r2SCAN+D3(BJ) predicts that MoSe2Te2W (space group P-6m2) (+0.75% biaxial strain in the (0001) plane) has an effective mass of electrons of 0.62 m₀.
LDA predicts that GeS3SeSn (space group P1) (+3% biaxial strain in the (001) plane, other dimensions held) has an effective mass of electrons of 0.28 m₀.
PBEsol gives Hf2MgO5 (space group Cmcm) (+2.25% uniaxial strain along [001]) an effective mass of electrons of 0.46 m₀.
SCAN predicts that AlInN2O8 (space group C2) has an effective mass of electrons of 0.62 m₀.
mBJ predicts that magnesium metagermanate (space group R32) (+0.8% biaxial strain in the (11-20) plane) has an effective mass of electrons of 0.40 m₀.
PBE gives YScO3 (space group P2/m) (-1% biaxial strain in the (001) plane) an effective mass of electrons of 1.07 m₀.
LDA predicts that BaSrHf2O6 (space group P4/mmm) has an effective mass of electrons of 0.45 m₀.
r2SCAN+rVV10 predicts that AlGaInN5Sc2 (space group Cm) (+3% biaxial strain in the (001) plane) has an effective mass of electrons of 0.58 m₀.
PBE+D3(BJ) gives GeS7SeSn3 (space group P3m1) an effective mass of electrons of 0.40 m₀.
rSCAN gives Al2O6SrZr (space group I-42m) (on the lattice of BaAl2ZrO6) an effective mass of electrons of 1.43 m₀.
PBEsol predicts that a sheet of ZrHf2S6 (remark: doubtful) has an effective mass of electrons of 0.43 m₀.
rev-vdW-DF2 predicts that Mg2O5Sb2 (space group P-3m1) has an effective mass of electrons of 0.38 m₀.
PBEsol+U predicts that NbO5Ta (space group Pmn21) has an effective mass of electrons of 0.51 m₀.
PBEsol gives GeSi (space group R-3m) an effective mass of electrons of 0.21 m₀.
r2SCAN gives HfO6SnZn2 (space group R3) (+1.6% biaxial strain in the (10-10) plane) an effective mass of electrons of 0.31 m₀.
AM05 predicts that CdHgS2 (space group Cm) (+1% uniaxial strain along [100]) has an effective mass of electrons of 0.06 m₀.
revPBE+D3 gives AlCdInO4 (space group R3m) an effective mass of electrons of 0.23 m₀.
GFN1-xTB (tight binding) predicts that 21R-silicon carbide (-1% biaxial strain in the (0001) plane) has an effective mass of electrons of 0.59 m₀. Measurements on unstrained SiC (phase not stated) find an electron mass of 0.6 m_e.
PBE+D4 predicts that MgZn4Se3Te2 (space group R3m) has an effective mass of electrons of 0.12 m₀.
PBEsol gives C5SiN8 (space group I-4) an effective mass of electrons of 0.61 m₀.
PBEsol predicts that In2GaAlO6 (space group Cm) (+3% biaxial strain in the (001) plane) has an effective mass of electrons of 0.20 m₀.
LDA predicts that AlGaN3Sc (space group P3m1) has an effective mass of electrons of 0.46 m₀.
LDA+U gives O5WZr (space group I4mm) an effective mass of electrons of 0.42 m₀.
PBEsol gives InGa3P4 (space group P3m1) an effective mass of electrons of 0.16 m₀.
PBEsol predicts that SSe2TeZn4 (space group Pm) (-0.75% biaxial strain in the (010) plane) has an effective mass of electrons of 0.11 m₀.
PBE gives Al3O6Sc (space group R3) (remark: doubtful) an effective mass of electrons of 2.67 m₀.
RPBE gives CdIn4O8Zn (space group F-43m) an effective mass of electrons of 0.15 m₀.
PBE predicts that MoO9W2 (space group P-3m1) (remark: doubtful) has an effective mass of electrons of 0.23 m₀.
PBE+D3 predicts that KLiS2 (space group P3m1) has an effective mass of electrons of 0.61 m₀.
r2SCAN gives CuGaO4Si (space group I212121) (at 3 GPa) an effective mass of electrons of 0.50 m₀.
PBE gives Cs3NbO8 (space group I-42m) an effective mass of electrons of 1.92 m₀.
PBE gives CdGa4O8Zn (space group F-43m) (+1.2% uniaxial strain along [110]) an effective mass of electrons of 0.22 m₀.